First-principles data

Compound  Symmetry  System  Functional  Shortest C–S separation, defect charge +2 [Å]  Shortest C–S separation, defect charge 0 [Å]  Shortest C–S separation, defect charge -2 [Å]
Ge4Se3S  P-1  C interstitial (C_i), ordered alloy  DFT-HSE06  1.79  1.78  1.76